{"compound": "intermetallic TaW3Mo4", "space_group": "Pmmm, #47", "system": "substitutional Re on the W site (Re(W)) (site 2 of 2), 1 of 12 replaced", "method": "vdW-DF3-opt1", "D(E) averaged from about 0.4 eV below to about 0.4 eV above EF [states/eV per atom]": 0.503}
{"compound": "intermetallic MgAg8In2(100)", "space_group": "C2/m, #12", "system": "t_film = 13.9 Å", "method": "DFT-PBEsol", "work function φ [eV]": 4.20}
{"compound": "intermetallic Ti2Pd2InBi", "space_group": "I-42d, #122", "method": "WC", "remark": "doubtful: it includes the strain energy of another functional's geometry", "E_f [eV per atom]": -0.37}
{"compound": "BaTlSb (barium thallium antimonide)", "space_group": "P63mc, #186", "method": "DFT-HSE06", "calculated Eg^dir [eV]": 1.457}
{"compound": "Mg2AgGaS4 (magnesium silver gallium sulfide)", "space_group": "I-42m, #121", "method": "SevenNet-l3i5 (machine-learned potential)", "elastic constant C44 [GPa]": 24.41, "Poisson's ratio (Voigt–Reuss–Hill average)": 0.348, "aggregate compressional wave velocity VP [km/s]": 4.987, "speed of sound (shear waves, polycrystal) [km/s]": 2.410, "Debye temperature from elastic constants [K]": 285.4}
{"compound": "iron diantimonide(010)", "space_group": "Pnnm, #58", "system": "t_film = 9.6 Å", "expt.": "bulk FeSb2 (Pnnm): band gap 0.05 eV", "method": "DFT-PBEsol", "calculated energy band gap [eV]": 0.00}
{"compound": "lead(II,IV) oxide", "space_group": "Pbam, #55", "expt.": "Pb3O4 (P42/mbc): band gap 2.1 eV (diffuse reflectance spectroscopy)", "method": "GLLB-SC", "calculated max. energy gap near EF [eV]": 1.915, "calculated energy gap between occupied and unoccupied states [eV]": 1.915}
{"compound": "intermetallic HfTaFe4", "space_group": "F-43m, #216", "system": "neutral missing Ta atom (v(Ta)), 24-atom supercell", "method": "rSCAN", "remark": "doubtful", "total spin moment per cell [μ_B]": 29.13}
{"compound": "BaScCuTe3", "space_group": "P21/m", "system": "(010) surface, 8.5 Å film", "method": "AM05", "electron affinity [eV]": 3.20}
{"compound": "RhPCl2", "space_group": "P3m1, #156", "system": "2D form, 1-layer", "method": "HSE06+D3", "remark": "doubtful", "electron affinity [eV]": 4.56}
{"compound": "La2GeI2", "space_group": "P-3m1", "method": "HISS", "me* [mₑ]": 0.34}
{"compound": "intermetallic AgIn12Bi6(0001)", "space_group": "R-3, #148", "system": "t_film = 9.2 Å", "method": "DFT-HSE06", "remark": "doubtful: it includes the strain energy of another functional's geometry", "specific surface energy [J/m^2]": 0.33}
{"compound": "ordered OsSi0.75Ge0.25", "space_group": "R3, #146", "method": "SevenNet-0 (machine-learned potential)", "speed of sound (shear waves, polycrystal) [km/s]": 1.577, "Debye temperature from elastic constants [K]": 220.9}
{"compound": "Cu2HgIn2S5 (copper mercury indium sulfide)", "space_group": "Cm, #8", "system": "(010) surface, t_film = 7.9 Å", "method": "DFT-HSE06", "remark": "doubtful: it includes the strain energy of another functional's geometry", "specific surface energy [J/m^2]": 0.40}
{"compound": "intermetallic MgRuGa", "system": "film, in (110) orientation,, ca. 14 Å thick, outermost gallium exchanged for indium", "method": "SG4", "calculated energy band gap [eV]": 0.00}
{"compound": "stannite copper zinc tin sulfide", "system": "substitutional Co on the Cu site (Co(Cu)), 1 of 8 replaced", "method": "SevenNet-l3i5+D3(BJ) (machine-learned potential)", "substitution energy [eV]": 0.40}